formula & symmetry & system & functional & remark & result \\
\hline
TaSi2 & P6222 & randomly placed Ta atoms on Si sites, 5.8 per 100 lattice sites, or 9% of the Si sites & DFT-PBEsol & - & N(E$_F$) 0.37 states/(eV atom) \\
Co/Si-terminated CoSi(100) with adsorbed SiH$_2$F$_2$ & - & - & detailed balance with unit sticking on r²SCAN+rVV10//rev-vdW-DF2 & the same calculation in rev-vdW-DF2 missed its lab check on binding energies; some starts fell apart, so it may be short-lived; the slab's lower magnetic state isn't used & log₁₀ of the desorption rate coefficient in s⁻¹ at 200 °C 1.3; log₁₀ of the desorption rate coefficient in s⁻¹ at 300 °C 3.9; log₁₀ of the desorption rate coefficient in s⁻¹ at 400 °C 5.6 \\
gas-phase reaction SiH2Br2 → SiH2Br + Br & - & - & RPBE//PBE0-D3(BJ) & not checked against measurements & reaction enthalpy Δ$_r$H at T = 298 K 346.0 kJ mol⁻¹ \\
amorphous Si3N4 with 4.3 NH2 and 4.3 NH per nm² & - & F atom (bonded to W, and to Si of the surface) of intact adsorbed WF6, coverage 0.86 per nm² & r²SCAN ΔSCF on r²SCAN+rVV10 geometries & not checked against measurements; one small patch, and a learned potential made the glass; the surface is metastable, as it has a lower form; partly dissociated, with a bond stretched by over 18% & ΔBE(F 1s) vs. F bonded to W in WF$_6$(g) -4.14 eV; F 1s CLS in the initial-state approximation, relative to F bonded to W in isolated WF$_6$ molecules -2.86 eV; core-hole screening part of the F 1s CLS relative to F bonded to W in an isolated WF$_6$ molecule -1.28 eV \\
bixbyite In2O3 & Ia-3 & interstitial Cu, charge +1, no free-carrier scattering & PBEsol (partly with r²SCAN force constants) + T-matrix and Boltzmann transport & the same calculation in r2SCAN missed its lab check on dopants that give free carriers; the defect's scattering is probably a little low; rough, as it's largely extrapolated to long waves; rough, as an atom is too loosely held to be harmonic & phononic thermal conductivity at 300 K with 1 × 10²¹ defects per cubic centimetre 2.88 W/(m·K) \\
OH-terminated amorphous Al$_2$O$_3$ (7.2 OH nm⁻²) & - & reaction [C4H12NSi]* + Mo(MeCp)(CO)2(NO) → [C4H12NSi]Mo(MeCp)(CO)(NO)* + CO (Mo(MeCp)(CO)2(NO) = dicarbonyl(methylcyclopentadienyl)(nitrosyl)molybdenum) at a full inhibitor layer of bis(dimethylamino)dimethylsilane (bound by SiMe2(NMe2)2 + H* → SiC4H12N* + C2H7N; 1.8 per nm²), less one molecule per cell,, 1.11 nm² cell & ωB97M-V//r²SCAN+rVV10 & not checked against measurements; an unconfirmed saddle; one patch of a glass that a learned potential made; the slab has a lower form & transition-state energy referenced to the reactants at infinite separation 0.91 eV; ΔE‡ (from the adsorbed state) 2.16 eV \\
diamond cubic elemental silicon & - & Pt$_{\mathrm{Si}}$ center, charge +1, spin 1/2, about C3v symmetry, nucleus: Si with 4 Si at 2.35 to 2.37 Å, 7.79 Å from the atom with the most spin, mean of 3 alike & DD-PBE0 on HSE06 geometries & - & ∫(ρ↑ − ρ↓) dV over the atom's Voronoi cell 0.016 electrons \\
amorphous InGaZnO4 of low density (5.53 g/cm³) & - & In atom (bonded to 5 O; to 6 O without the defect; 2.50 Å from the defect) at an O vacancy (charge +2; the missing O was bonded to 2 In and 1 Ga; nearest metals In at 2.4 Å, In at 2.5 Å, Ga at 2.9 Å, Ga at 3.0 Å and Zn at 3.1 Å) & DFT-r2SCAN & not checked against measurements; a learned potential made the glass; without the cell's charged background, about 0.2 eV higher per unit of positive charge; with the core hole its sign may differ & initial-state In 1s core-level binding energy shift relative to the In average in the defect-free film 0.30 eV; initial-state In 1s core-level shift (CLS) from the same atom's binding energy in the pristine structure 0.48 eV \\
Pca2₁ HfO$_2$ with 3.12% Te on the cation sites & - & stress-free, one quasi-random Hf31TeO64 cell & r²SCAN+rVV10 & - & calculated density 10.427 g/cm3; effective frequency of the polar phonons 306 cm^-1 \\
OH-terminated amorphous SiO$_2$ (4.1 OH nm⁻²) & - & RuO4 adsorbed on a full inhibitor layer of butyl(dimethylamino)dimethylsilane (bound by SiMe2(nBu)(NMe2) + H* → SiC6H15* + C2H7N; 2.1 per nm²), 1.45 nm² cell, gas at 10 Pa & transition-state theory on HSE06-D3(BJ)//r²SCAN+rVV10 & not checked against measurements; one patch of a glass that a learned potential made; the slab has a lower form; with estimated vibrations & log10(equilibrium coverage) of the molecularly adsorbed species at 250 °C, as a fraction of sites and with reactions neglected -6.1 \\
SiCl2 adsorbed on bare C54-TiSi2(001) & - & coverage 0.64 per nm², intact & r²SCAN+rVV10 & the thin slab distorts; the surface is metastable, as it has a lower form; at best metastable, as a reacted form is lower in r2SCAN+rVV10 & min. d(Si–Ti), adsorbate Si to surface Ti 2.84 Å; min. d(Cl–Ti), adsorbate Cl to surface Ti 2.79 Å; shortest Si(ads)–Si(surf) bond 2.24 Å; largest-magnitude change in Si-Cl bond length on adsorption (signed) 0.076 Å \\
CH2 adsorbed on N-terminated ε-TaN(10-11) & - & - & RPBE//rev-vdW-DF2 & the same calculation in rev-vdW-DF2 missed its lab check & E$_f$ (vs. CH$_4$(g), H$_2$(g)) 0.46 eV \\
decomposition step of surface-bound cyclic CCCH$_2$CH$_2$CCCH$_2$CH to cyclic CCCH$_2$CH$_2$CCCHCH plus adsorbed H on Ru(0001) & - & - & RPBE//rev-vdW-DF2 & not checked against measurements & reaction energy with each species adsorbed separately -0.24 eV \\
gas-phase reaction Ru(C2H5)Cp(CO)2 + SiCl(OSiH3)3 → RuCpCl(CO)2 + Si(OSiH3)3(CH2CH3) & - & second reactant: a molecular model of a chloride; surface modeled: silica & PBE0-D3(BJ)//ωB97X-D3(BJ) & not checked against measurements & enthalpy change of the reaction at 298 K 0.0 kJ mol⁻¹ \\
electron ionization of gaseous Ir(PF$_3$)$_3$ with neutral loss of Ir(PF$_3$)$_2$ to leave PF$_3$⁺ and 2 free electrons & - & - & r²SCAN-D4//ωB97X-D3(BJ) & not checked against measurements & thermochemical threshold E$_{th}$(0 K) 13.09 eV \\
a-InGaZnO (In:Ga:Zn = 1:1:4) & - & defect-free & r²SCAN ΔSCF & such values missed their lab check; a learned potential made the glass & change in the mean binding-energy difference O 1s less Ga 2p (relative to crystalline β-Ga2O3, mean over 4 quenched samples) -0.26 eV; change in the mean binding-energy difference O 1s less Ga 2p (relative to crystalline β-Ga2O3, lowest of 4 quenched samples) -0.42 eV; change in the mean binding-energy difference O 1s less Ga 2p (relative to crystalline β-Ga2O3, highest of 4 quenched samples) -0.17 eV; 1σ scatter of the shift in mean BE(O 1s) − mean BE(Ga 2p) over 4 quenched structures 0.12 eV; change in the mean binding-energy difference O 1s less In 3d (relative to crystalline In2O3, mean over 4 quenched samples) 0.15 eV; change in the mean binding-energy difference O 1s less In 3d (relative to crystalline In2O3, lowest of 4 quenched samples) 0.05 eV \\
single Li atom on freestanding pristine monolayer 1T-HfS$_2$ & - & - & HSE06+rVV10 on r²SCAN+rVV10 geometries & not checked against measurements; may not be converged & E$_b$ for penetration through the sheet, from the landing site 3.96 eV \\
Si$_{44}$O$_{66}$ model of amorphous SiOₓ with x = 1.5 & - & one H2O molecule, at one cell's lowest site, centred 2.61 Å from the nearest atom of the undisturbed glass, closest contact H to O 1.98 Å & r²SCAN on r²SCAN+rVV10 geometries & not checked against measurements; the glass is a bond-switching model & E(host + dissolved gas) − E(host) − E(free gas) -0.45 eV \\
the reaction SiH3OC(CH3)(CHC(CH3)(O))* → SiH2OC(CH3)(CHC(CH3)(O))* + H* on Ir(211) & - & - & harmonic transition-state theory on RPBE//rev-vdW-DF2 & it probably has a faster way to split; the saddle is mainly another motion than the bond's breaking & base-10 logarithm of the reactive sticking coefficient at 300 °C -1.1 \\
Hf-substituted wurtzite GaN (cation-site fraction 18.8%) with compensating cation vacancies (cation-site fraction 6.25%) & - & stress-free, one quasi-random Ga36Hf9N48 cell, single domain & r²SCAN+rVV10 & this method missed its lab check; functionals disagree widely & piezoelectric charge coefficient (d33) 8.6 pm/V; substrate-clamped piezoelectric response d33,f along c 5.36 pm/V \\
a shorted capacitor of tetragonal (P4mm) PbTiO3 (001) between SrO-ended SrRuO3(001) electrodes & - & 17 cation planes thick, ending in TiO2, at -1% biaxial strain, cubic perovskite SrRuO3 strained to fit the film, abrupt single-domain model & r²SCAN+rVV10 & not checked against measurements & minimum principal strain of the electrode matched to the film (tensile positive) -2.0 %; first principal strain ε$_1$ of the electrode lattice-matched to the film (tension positive) -2.0 % \\
single Ti atom adsorbed on the bare (001) surface of W$_2$N in the tetragonal β-Mo$_2$N structure & - & - & rev-vdW-DF2 & the same calculation in r2SCAN+rVV10 missed its lab check on barriers; the adatom is metastable, as it's lower once it enters or rearranges the surface; the surface is metastable, as it has a lower form & ΔE$_{hop}$, easy direction 0.800 eV \\
gaseous V(OMe)4⁻ & - & triplet, anion of: tetramethoxovanadium & ωB97M-V//ωB97X-D3(BJ) & the singlet is spin-contaminated, so the true gap is probably about twice this & singlet–triplet splitting ΔE$_{ST}$ (singlet minus triplet, no ZPE) 0.52 eV \\
gaseous MoBr3Cl & - & - & PBE0-D3(BJ)//ωB97X-D3(BJ) & the singlet is spin-contaminated, so the true gap may be twice this & S–T gap (E$_{singlet}$ − E$_{triplet}$) 34.7 kJ mol⁻¹ \\
a shorted capacitor of monoclinic (P21/c) ZrO2 (001) between Si-ended CoSi2(001) electrodes & - & 8 cation planes thick, clamped to the polar phase's lattice, twofold axis a along the polar phase's long axis, fluorite-type CoSi2 strained to fit the film, abrupt single-domain model & r²SCAN+rVV10 & not checked against measurements & minimum principal strain of the electrode matched to the film (tensile positive) -4.7 %; first principal strain ε$_1$ of the electrode lattice-matched to the film (tension positive) -0.7 % \\
half-Heusler HfRuSb & - & r2SCAN structure & DFT-HSE06 & - & Fermi velocity averaged over the Fermi surface 4.36 ×10⁵ m/s \\
surface reaction CH$_3$(a) → CH$_2$(a) + H(a) on Mo(110) with CH$_3$ preadsorbed at 5.3 nm⁻² & - & 1.12 nm² cell & rev-vdW-DF2 & not checked against measurements; the layer rearranges into a higher form than its reference, and a lower one may exist & reaction energy with each species adsorbed separately -0.53 eV \\
slab model of the orthorhombic Pca21 HfO$_2$ (101) surface (free-standing, 6 cation layers) & - & polar axis c, with 3 H2O taken up on each face and 1 × (H⁺ taken off on the positive face and H⁺ added on the negative face) per 36 Å² cell & HSE06 on r²SCAN+rVV10 geometries & not checked against measurements; sensitive to the arrangement of H; the k-mesh can miss a band edge & ionization potential of the positively poled surface 6.17 eV; IP on the negative side of the polarization 6.30 eV; electron affinity of the positive polar surface 0.94 eV; EA of the negatively polarized surface 1.06 eV; calculated band gap (counting any surface states) 5.24 eV \\
atomic Zn adsorbed on Rh(111) & - & - & detailed balance with unit sticking on RPBE//rev-vdW-DF2 & the same calculation in rev-vdW-DF2 missed its lab check on binding energies & log₁₀ of the desorption rate coefficient in s⁻¹ at 200 °C 1.5; log₁₀ of the desorption rate coefficient in s⁻¹ at 300 °C 3.6; log₁₀ of the desorption rate coefficient in s⁻¹ at 400 °C 5.1 \\
neutral loss of SH on electron ionization of gaseous TeCl(SH) (products: TeCl⁺ + SH + 2 e⁻) & - & - & r²SCAN-D4//ωB97X-D3(BJ) & not checked against measurements & thermochemical threshold E$_{th}$(0 K) 11.01 eV \\
ion-pair production in the gas phase (e + WClBr4 → WBr4⁺ + Cl⁻ + e) & - & - & B2GP-PLYP-D3(BJ)//ωB97X-D3(BJ) & not checked against measurements & thermochemical threshold E$_{th}$(0 K) 6.91 eV \\
the gas-phase dissociative ionization e⁻ + InH2(AsH3) → InH2⁺ + AsH3 + 2 e⁻ & - & - & B2GP-PLYP-D3(BJ)//ωB97X-D3(BJ) & not checked against measurements & thermochemical threshold E$_{th}$(0 K) 6.97 eV \\